DFT results

Q: What does r²SCAN+rVV10 give for a surface Cu atom (bonded to 7 Cu, and to Zn of the adsorbate; level with the adsorbate-free surface's top heavy atom; one of 4 alike) beside the adsorbed product of the step ZnEt2 → ZnEt* + Et* on clean (110) surface of copper (adsorption density 0.93 nm⁻²) (remark: the product may have lower forms)?
A: The shortest bond length Cu-Cu is 2.44 Å, the longest bond length Cu-Cu is 2.56 Å and the bond length Cu-Zn (to the adsorbate) is 2.58 Å.